Computed values

| crystal | symmetry | system | method | remark | result |
|---|---|---|---|---|---|
| amorphous 1:3:2 indium-gallium-zinc oxide | - | O atom (bonded to 1 In, 1 Ga and 1 Zn at 1.84 to 2.13 Å), undefected host, quenched structure no. 1 | LAK on r²SCAN geometries | such values missed their lab check; a learned potential made the glass | nuclear quadrupole coupling constant C_Q of ¹⁷O 3.15 MHz |
| Ti3Al | P63/mmc, No. 194 | Ti randomly substituted for Al, 25% of Al sites, equivalent to 6.2 per 100 total lattice sites, no thermal vibrations, isotropic average | LDA + Kubo-Greenwood on PBEsol geometries | not checked against measurements; unreliable and perhaps mostly an artifact, as the method gives even the perfect crystal a sizable resistivity; the host has few or slow carriers, so it may be off severalfold | residual electrical resistivity 149 μΩ·cm; ratio of residual resistivity ρ0 to defect content 24 μΩ cm per % of sites |
| low-density amorphous InGaZnO4 (5.53 g/cm³) | - | Ga atom (bonded to 4 O; 3.58 Å from the defect) at an O vacancy holding one H (charge -1; as H on metal; the missing O was bonded to 1 In, 1 Ga and 2 Zn; nearest metals Ga at 1.9 Å, Zn at 2.0 Å, In at 2.2 Å, Zn at 2.7 Å and Ga at 3.5 Å) | DFT-r2SCAN | not checked against measurements; a learned potential made the glass; it may ionize in a larger cell; metals trap two of the electrons, and in HSE06 such forms are almost never as stable as charge +1; without the cell's charged background, about 0.2 eV higher per unit of positive charge; with the core hole its sign may differ | initial-state Ga 1s core-level shift (CLS) from the mean Ga binding energy in the defect-free film 0.00 eV; initial-state Ga 1s core-level shift (CLS) from the same atom's binding energy in the pristine structure 0.03 eV |
| gas-phase protolysis Cu(acac)2 + N2H4 → Cu(NH2NH)(acac) + Hacac | - | Hacac: acetylacetone (enol), acac: acetylacetonate | transition-state theory with Eckart tunneling on ωB97M-V//ωB97X-D3(BJ) | this method missed its lab check on rates | common logarithm of the high-pressure limiting rate coefficient in cm³ molecule⁻¹ s⁻¹ at 100 °C -21.9; common logarithm of the high-pressure limiting rate coefficient in cm³ molecule⁻¹ s⁻¹ at 200 °C -20.2; common logarithm of the high-pressure limiting rate coefficient in cm³ molecule⁻¹ s⁻¹ at 300 °C -19.1; common logarithm of the high-pressure limiting rate coefficient in cm³ molecule⁻¹ s⁻¹ at 400 °C -18.3 |